Calculated properties

Q: What does GFN1-xTB (tight binding) give for CuPt-ordered GaAlAs2 (uniaxial [0001] strain of -3%)?
A: The volume is 22.5 Å³ per atom.

Q: What does SevenNet-0 (machine-learned potential) give for orthorhombic intermetallic Fe4Co3Ni (space group Cmmm) (uniaxial [010] strain of -0.75%) (remark: doubtful: it relaxed to a cell whose proportions differ from the given one's by over 8%)?
A: The volume is 11.5 Å³ per atom.